Computed values

formula, system, method, remark, shift of the top interface's electron barrier from the stoichiometric interface's [eV]
(001)-oriented polar orthorhombic ZrO2 (space group Pca2_1) between short-circuited (110)-oriented molybdenum electrodes, "8 cation planes thick, bcc Mo strained to fit the film, abrupt single-domain model, polarization counted from cubic fluorite, with 1/2 O added and 1/2 H added for each outermost cation at its top interface, polarized toward the top interface", r2SCAN+rVV10, not checked against measurements, -0.06
(111)-oriented polar orthorhombic Hf0.5Zr0.5O2 (space group Pca2_1) between short-circuited (0001)-oriented ruthenium electrodes, "6 cation planes thick, ordered alloy, hcp Ru strained to fit the film, abrupt single-domain model, polarization counted from cubic fluorite, with Zn in place of all the outermost cations and 1 O removed for each outermost cation at its top interface, polarized toward the top interface", PBEsol on r2SCAN+rVV10 geometries, not checked against measurements, 0.55
ferroelectric t-BaTiO3(001) (P4mm) between (001)-oriented platinum plates with no voltage across them, "17 cation planes thick, ending in BaO, fcc Pt strained to fit the film, abrupt single-domain model, with Sr in place of all the outermost cations at its top interface, polarized toward the top interface", LDA on r2SCAN+rVV10 geometries, not checked against measurements, -0.45
short-circuited RuO2(100)/Pca2_1-Hf0.5Zr0.5O2(001)/RuO2(100) heterostructure with each electrode terminated by its O plane, "8 cation planes thick, ordered alloy, rutile RuO2 strained to fit the film, abrupt single-domain model, polarization counted from cubic fluorite, with 1/2 O removed and 1/2 N added for each outermost cation at its top interface, polarized away from the top interface", LDA on r2SCAN+rVV10 geometries, not checked against measurements; an electrode reconstructed; sensitive to spin; sensitive to spin in the reference capacitor; the reference film became distorted at an interface, -0.71
a shorted capacitor of polar (Pca21) Hf0.5Zr0.5O2 (001) between RuAl(110) electrodes, "8 cation planes thick, ordered alloy, CsCl-type RuAl strained to fit the film, abrupt single-domain model, polarization counted from cubic fluorite, with 1/2 O removed for each outermost cation at its top interface, polarized toward the top interface", LDA on r2SCAN+rVV10 geometries, not checked against measurements, -0.05
(001)-oriented polar orthorhombic Hf0.5Zr0.5O2 (space group Pca2_1) between short-circuited (110)-oriented molybdenum electrodes, "8 cation planes thick, ordered alloy, bcc Mo strained to fit the film, abrupt single-domain model, polarization counted from cubic fluorite, with V in place of all the outermost cations and 1/2 O added for each outermost cation at its top interface, polarized away from the top interface", RPBE on r2SCAN+rVV10 geometries, not checked against measurements; sensitive to spin, 0.58
shorted MIM capacitor with a wurtzite Al0.67Sc0.33N(0001) dielectric and Mo(110) electrodes, "8 cation planes thick, ordered alloy with zigzag chains of the rarer cation, bcc Mo strained to fit the film, abrupt single-domain model, with 1/3 N removed for each outermost cation at its top interface, polarized away from the top interface", r2SCAN+rVV10, not checked against measurements, -0.22
short-circuited IrO2(100)/Pca2_1-Hf0.5Zr0.5O2(001)/IrO2(100) heterostructure with each electrode terminated by its O plane, "8 cation planes thick, ordered alloy, rutile IrO2 strained to fit the film, abrupt single-domain model, polarization counted from cubic fluorite, with 1 O removed for each outermost cation at its top interface, polarized toward the top interface", r2SCAN+rVV10, not checked against measurements; some inner layers became tetragonal or distorted; an electrode reconstructed; the reference film became distorted at an interface, -0.13
shorted MIM capacitor with a wurtzite AlN(0001) dielectric and Pt(111) electrodes, "8 cation planes thick, fcc Pt strained to fit the film, abrupt single-domain model, with 2/3 N added for each outermost cation at its top interface, polarized away from the top interface", PBEsol on r2SCAN+rVV10 geometries, not checked against measurements; an electrode reconstructed; an electrode reconstructed in the reference capacitor, 0.31
a shorted capacitor of polar (Pca21) ZrO2 (001) between W(110) electrodes, "8 cation planes thick, bcc W strained to fit the film, abrupt single-domain model, polarization counted from cubic fluorite, with 1/2 O added and 1/2 H added for each outermost cation at its top interface, polarized away from the top interface", LDA on r2SCAN+rVV10 geometries, not checked against measurements, -0.14
a shorted capacitor of polar (Pca21) ZrO2 (001) between Ti-ended TiN(111) electrodes, "8 cation planes thick, rock-salt TiN strained to fit the film, abrupt single-domain model, polarization counted from cubic fluorite, with 1/2 F added for each outermost cation at its top interface, polarized away from the top interface", PBEsol on r2SCAN+rVV10 geometries, "not checked against measurements; a band edge is near the Fermi level in r2SCAN+rVV10, so carriers may spill into the film; electrons in the film probably pin an interface's barrier; a band edge is near the Fermi level in r2SCAN+rVV10, so carriers may spill into the film in the reference capacitor; electrons in the film probably pin an interface's barrier in the reference capacitor", -0.07
wurtzite-type Al0.67Sc0.33N(0001) capacitor with Ti-terminated TiN(111) electrodes at zero bias, "8 cation planes thick, ordered alloy with zigzag chains of the rarer cation, rock-salt TiN strained to fit the film, abrupt single-domain model, with Al in place of all the outermost cations at its top interface, polarized toward the top interface", RPBE on r2SCAN+rVV10 geometries, not checked against measurements; the electrode is strained by up to 5.6%, -0.10
a shorted capacitor of polar (Pca21) HfO2 (111) between Ru(0001) electrodes, "6 cation planes thick, hcp Ru strained to fit the film, abrupt single-domain model, polarization counted from cubic fluorite, with 1/2 O removed and 1/2 N added for each outermost cation at its top interface, polarized toward the top interface", PBEsol on r2SCAN+rVV10 geometries, not checked against measurements, -0.34
polar o-phase (Pca21) Hf0.5Zr0.5O2 (111) layer between two grounded Rh (111) contacts, "6 cation planes thick, ordered alloy, fcc Rh strained to fit the film, abrupt single-domain model, polarization counted from cubic fluorite, with 1/2 O removed and 1/2 N added for each outermost cation at its top interface, polarized away from the top interface", TASK on r2SCAN+rVV10 geometries, not checked against measurements, -0.23
short-circuited TiN(111)/Pca2_1-HfO2(001)/TiN(111) heterostructure with each electrode terminated by its Ti plane, "8 cation planes thick, rock-salt TiN strained to fit the film, abrupt single-domain model, polarization counted from cubic fluorite, with 1/2 O added and 1/2 H added for each outermost cation at its top interface, polarized away from the top interface", LDA on r2SCAN+rVV10 geometries, not checked against measurements, -0.01
(001)-oriented polar orthorhombic HfO2 (space group Pca2_1) between short-circuited (110)-oriented tungsten electrodes, "8 cation planes thick, bcc W strained to fit the film, abrupt single-domain model, polarization counted from cubic fluorite, with 1/2 O added for each outermost cation at its top interface, polarized toward the top interface", r2SCAN+rVV10, not checked against measurements, -0.22